Computed values

aluminum nitride, $\mathrm{Ti_{Al}}$ defect, ground-state structure at each charge state q by r²SCAN (remark: not checked against measurements) -> relaxation volume (charge 0) 4.8 Å³, slope of the formation energy with tensile biaxial strain in the (001) plane (charge 0) -142 meV/%, slope of the formation energy with tensile strain under uniaxial stress along [100] (charge 0, minimum over orientations) -57 meV/%, slope of the formation energy with tensile strain under uniaxial stress along [100] (charge 0, maximum over orientations) -39 meV/%
monoclinic ZrO2 (space group P21/c), Ge on Zr's site next to interstitial F, charge -3 by r²SCAN (remark: such values missed their lab check, which had only other elements) -> initial-state Zr 3d binding-energy shift from the perfect crystal (one atom 2.7 Å from the defect's centre) -0.11 eV, initial-state Zr 3d binding-energy shift from the perfect crystal (one atom 2.9 Å from the defect's centre) -0.51 eV, initial-state Zr 3d binding-energy shift from the perfect crystal (one atom 3.9 Å from the defect's centre, the lower in value of 2 sorts there) -0.71 eV, initial-state Zr 3d binding-energy shift from the perfect crystal (one atom 3.9 Å from the defect's centre, the higher in value of 2 sorts there) -0.41 eV
silicon (space group Fd$\bar{3}$m), recoiling Si atom, PKA coordinated by 4 Si, 144-atom supercell, 0 K, recoil direction [-0.6 1 -0.49], 18° from the direction to a bonded neighbor, impact parameter 0.7 Å with the Si atom 2.2 Å ahead, single trajectory, PKA energy 14.3 eV by r2SCAN molecular dynamics -> kinetic energy of the struck atom (at 3.43 fs) 13.29 eV, kinetic energy of the struck atom (at 5.82 fs) 11.04 eV, kinetic energy of the struck atom (at 8.52 fs) 7.18 eV, kinetic energy of the struck atom (at 12.06 fs) 3.07 eV, kinetic energy of the struck atom (at 17.61 fs) 1.92 eV, kinetic energy of the struck atom (at 25.41 fs) 1.30 eV
polar o-ZrO$_{2}$ with 6.25% of the cations replaced by Ti, (001) layer strained biaxially by +2%, random alloy modelled by a single Zr$_{30}$Ti$_{2}$O$_{64}$ SQS, no domain walls, long axis as 1 and polarization direction as 3, fluorite taken as the nonpolar reference by r²SCAN (remark: not checked against measurements) -> piezoelectric constant e33 -2.24 C/m², piezoelectric constant e31 -3.99 C/m², piezoelectric constant e32 -2.45 C/m², piezoelectric constant e15 -0.77 C/m², piezoelectric constant e24 0.60 C/m²
gaseous TiMeF, name: fluoro(methyl)titanium by ωB97X-D3(BJ) -> Hirshfeld charge on the Ti atom 0.53 e, Hirshfeld charge on the methyl ligand -0.23 e, Hirshfeld charge on the F atom -0.30 e, Hirshfeld spin population on the Ti atom 1.97, Hirshfeld spin population on the methyl ligand 0.02, Hirshfeld spin population on the F atom 0.02
gaseous SiF4(py)⁻, doublet, anion of: tetrafluoro(pyridine)silicon by ωB97X-D3(BJ) -> zero-point energy 2.757 eV
non-crystalline In-Zn oxide of metal composition In:Zn = 5:1, In atom (bonded to 5 O; 2.72 Å from the defect) at interstitial H (charge -1; as H on metal; nearest metals In at 1.9 Å, In at 2.0 Å, In at 2.7 Å, In at 2.9 Å and In at 3.4 Å) by LAK on r2SCAN geometries (remark: such values missed their lab check, which had only other elements; a learned potential made the glass; usually not the lowest form at this charge; includes a lasting rearrangement of the glass) -> quadrupole coupling C_Q of ¹¹⁵In -239 MHz
gallium arsenide (space group F$\bar{4}$3m), Ti on Ga's site at the coherent twin boundary on (111), rotation twin, charge state +1, relative to the same bulk site on the lower-energy side of the polar boundary by HSE06 on r2SCAN geometries (VASP) (remark: not checked against measurements; uncertain by about 0.005 eV from the potential step across the fault) -> site energy (1.2 Å from the fault's middle towards the anion face, in hexagonal stacking) -0.062 eV, site energy (2.0 Å from the fault's middle towards the cation face, in cubic stacking) -0.038 eV
a-HfO$_{2}$ with an OH site density of 6.7 sites/nm², HfI4 adsorbed on a full inhibitor layer of (dimethylamino)trimethylsilane (bound by SiMe3(NMe2) + H* → SiC3H9* + C2H7N; 2.5 per nm²), less one molecule per cell,, at a gas pressure of 10 Pa, in a 1.19 nm² simulation cell by transition-state theory on ωB97M-V//r2SCAN+rVV10 (remark: not checked against measurements; it binds more strongly between the inhibitors; one patch of a glass that a learned potential made; with estimated vibrations) -> log10 of the equilibrium fractional coverage by the intact molecule, ignoring reactions (250 °C) 0.0
gaseous GeH4, name: germane by ωB97M-V without VV10//ωB97X-D3(BJ) -> dipole moment 0.00 D
N on O's site in amorphous InGaZnO4 of low density (5.53 g/cm³), at an O site originally bonded to Zn at 1.96 Å, In at 2.05 Å, In at 2.07 Å, Fermi level at the conduction band minimum, against ½N2 and ½O2 by HSE (remark: a learned potential made the glass; not checked against measurements, and a related check on crystals missed; a single hole may be bound too weakly; one site in one model) -> formation energy (charge 0) 4.37 eV
reaction MoCp(CO)(NO)* → MoCp(NO)* + CO* on Mo(321) by harmonic transition-state theory on RPBE//rev-vdW-DF2 (remark: the barrier may be far too high, as the path may not begin at the reactant's lowest pose; only an estimate, as no saddle converged) -> log10 of the forward rate constant in s⁻¹ (200 °C) 8.7, log10 of the forward rate constant in s⁻¹ (300 °C) 9.4, log10 of the forward rate constant in s⁻¹ (400 °C) 9.8, log10 of the backward rate constant in s⁻¹ (300 °C, per site at unit coverages) 11.7
reaction BCl$_{2}$Br(g) + e⁻ → BClBr⁺(g) + Cl(g) + 2e⁻ by PBE0-D3(BJ)//ωB97X-D3(BJ) (remark: not checked against measurements) -> thermochemical threshold energy at 0 K 12.31 eV
aqueous conversion of [CaF(OH)(H2O)6] (distorted square antiprismatic, singlet) to [CaF(OH)(H2O)5] (capped trigonal prismatic, singlet), water gained or lost referenced to the liquid by r2SCAN-D4/SMD//B3LYP-D4 with no outer waters (remark: not checked against measurements) -> standard Gibbs energy change at 25 °C -0.3 kJ/mol
zinc oxide (space group P6$_{3}$mc), wurtzite-type, sheared along [1$\bar{1}$00] on (0001) with the remaining stresses relaxed to zero by r²SCAN -> true shear stress (at 21% shear strain) 6.75 GPa, true shear stress (at 24.5% shear strain) 7.44 GPa, true shear stress (at 28% shear strain) 7.92 GPa, true shear stress (at 31.5% shear strain) 8.28 GPa, true shear stress (at 35% shear strain) 8.15 GPa, true shear stress (at 38.5% shear strain) 7.37 GPa
CH$_{3}$NHCH$_{2}$CH$_{2}$N(CH$_{3}$)CH$_{3}$ surface species on a CoSi$_{2}$(111) slab with silicon termination by r2SCAN+rVV10//rev-vdW-DF2 (remark: the same calculation in rev-vdW-DF2 missed its lab check on binding energies) -> harmonic free energy of adsorption at 10 Pa (200 °C) -0.44 eV, harmonic free energy of adsorption at 10 Pa (300 °C) -0.13 eV, harmonic free energy of adsorption at 10 Pa (400 °C) 0.19 eV
Si$_{2}$H$_{6}$/TiN(100) adsorption system with a bare substrate, non-dissociative adsorption, θ = 0.86 nm⁻² by r2SCAN+rVV10 -> shortest bond from adsorbate H to surface Ti 1.95 Å, shortest bond from adsorbate Si to surface N 1.75 Å, largest change in Si-H bond length on adsorption 0.182 Å, largest change in Si-Si bond length on adsorption 0.003 Å
magnesium- and tantalum-doped TiO$_{2}$ anatase (4 Mg and 8 Ta in place of titanium in 12 formula units), energetically most favorable arrangement found, stress-free (P$\bar{1}$), referred to the ideal anatase cell with a ≤ b by GGA-PBEsol (remark: the same calculation in r2SCAN+rVV10 missed its lab check) -> soft-mode frequency along a 74 cm-1, soft-mode frequency along b 125 cm-1, soft-mode frequency along c 323 cm-1, soft-mode share of the ionic permittivity along a 0.16, soft-mode share of the ionic permittivity along b 0.29, soft-mode share of the ionic permittivity along c 0.20
quartz (silica) (space group P3$_{2}$21), nearest-neighbor $\mathrm{Mg_{Si}}$–$\mathrm{N_{O}}$ pair, charge +1, spin 1, about C1 symmetry, nucleus: O with 2 Si at 1.59 to 1.63 Å, 2.79 Å from the atom with the most spin by PBEsol on HSE06 geometries -> isotropic ¹⁷O hyperfine coupling a -8.11 MHz, axial ¹⁷O hyperfine coupling b (A∥ = a + 2b) -2.34 MHz, quadrupole coupling eQVzz/h of ¹⁷O -5.37 MHz, net spin on the atom (in its Voronoi cell) 0.029 electrons
bare tungsten(110), (cyclopentadienyl)tris(dimethylamido)hafnium adsorbed on a full inhibitor layer of trimethylamine (bound by NMe3 → C3H8N* + ½ H2; 3.4 per nm²), surface cell area 1.48 nm² by transition-state theory on r2SCAN+rVV10 (remark: not checked against measurements; with estimated vibrations) -> Arrhenius activation energy of molecular desorption (250 °C) 0.66 eV, log10 of the prefactor of molecular desorption in s⁻¹ (250 °C) 19.1, log10 of the rate constant of molecular desorption in s⁻¹ (150 °C) 11.3, log10 of the rate constant of molecular desorption in s⁻¹ (250 °C) 12.8
the gas-phase ion-pair formation e⁻ + TaF3Cl2 → TaF3Cl⁺ + Cl⁻ + e⁻ by PBE0-D3(BJ)//ωB97X-D3(BJ) (remark: not checked against measurements) -> thermochemical threshold energy at 0 K 8.10 eV
[Bi(H$_{2}$O)$_{8}$]3+ + CH$_{2}$N$_{5}$- = [Bi(CH$_{3}$N$_{5}$)(OH)(H$_{2}$O)$_{5}$]2+ + 2 H$_{2}$O (aqueous), ligand, in any protonation state: 5-aminotetrazolate by r2SCAN-D4/SMD//B3LYP-D4 with no outer waters (remark: the same calculation in ωB97M-V/SMD missed its lab check; the method's mean absolute error on like measurements is 8.8 log units) -> log10 of the binding constant at 25 °C 10.3
copper (space group Fm$\bar{3}$m), free-standing 1.07 nm thick (100) film, 6 atomic layers thick, top surface covered by an ordered oxygen overlayer at 7.8 atoms nm⁻² by RPBE on rescaled r2SCAN geometries (remark: not checked against measurements) -> adsorption energy per O atom (against ½ O2, negative if bound, without zero-point energy) -1.51 eV
gas-phase dissociative ionization e⁻ + TaCl2(OEt) → TaCl(OEt)⁺ + Cl + 2 e⁻ by ωB97M-V//ωB97X-D3(BJ) (remark: not checked against measurements; spin-contaminated; a ground state's spin is unsure) -> thermochemical threshold energy at 0 K 11.92 eV
reaction dmap* → CH3N(CH3)CH2C(CH3)O* + H* on Al-terminated θ-CuAl2(001), dmap: 1-dimethylamino-2-propoxide by r2SCAN+rVV10//rev-vdW-DF2 (remark: the same calculation in rev-vdW-DF2 missed its lab check; the saddle has no imaginary mode on a rigid slab) -> activation barrier from the adsorbed reactant 1.96 eV
tetragonal (P42/nmc) ZrO$_{2}$ co-doped with 6.25 at.% La and 6.25 at.% Ta (cation basis), lattice-matched to the polar phase's (001) plane under -2% biaxial strain, own minimum-energy orientation, cation disorder from a single Zr$_{28}$La$_{2}$Ta$_{2}$O$_{64}$ SQS by r2SCAN+rVV10 (remark: not checked against measurements) -> theoretical band gap (counting any defect levels) 4.3 eV
Ir(111) bearing 1.0 terrace Cl per nm², etch step *IrCl3 + *Cl → IrCl4(g) (the Ir is an adatom, and takes Cl from the terrace), 1.02 nm² supercell by transition-state theory on r2SCAN+rVV10 (remark: not checked against measurements; the products lie above the transition state) -> log10 of the rate constant of crossing the barrier in s⁻¹ (25 °C) 2.9, log10 of the rate constant of crossing the barrier in s⁻¹ (250 °C) 7.1, log10 of the rate constant of crossing the barrier in s⁻¹ (600 °C) 9.4
clean (0001) surface of ruthenium, C atom (bonded to H and 2 C) of intact adsorbed pyridine, surface coverage 0.99 nm⁻² by RPBE ΔSCF on r2SCAN+rVV10 geometries (remark: its lab check passed, but had no case like this) -> core-level C 1s binding energy (from the Fermi level, calibrated to one measured line) 284.53 eV
gaseous Ir(MeCp)(C2H4)⁺, doublet, cation of: (ethylene)(methylcyclopentadienyl)iridium by ωB97X-D3(BJ) -> shortest Ir-C distance (center to ligand) 2.094 Å, longest Ir-C distance (center to ligand) 2.262 Å, C2H4-Ir-MeCp angle 140 degrees
NH$_{2}$(ads) → NH(ads) + H(ads) on the Pt(111) surface by RPBE//rev-vdW-DF2 -> activation barrier from the adsorbed reactant 1.28 eV
isolated neutral As–Ag diatomic system, lowest unrestricted SCF solution located by scalar-relativistic ωB97M-V (remark: unlike r2SCAN's) -> net number of unpaired spins (0.3 Å apart) 2
reaction 3 Mo(C6H6)2(g) + 2 SiH3Cl(g) → Mo3Si(s) + 6 C6H6(g) + SiCl2(g) + 3 H2(g) by rev-vdW-DF2 (remark: this method missed its lab check, putting depositions too far uphill) -> electronic reaction energy -4.62 eV, reaction free energy with each gas at 1 bar (200 °C) -8.14 eV, reaction free energy with each gas at 1 bar (300 °C) -8.84 eV, reaction free energy with each gas at 1 bar (400 °C) -9.54 eV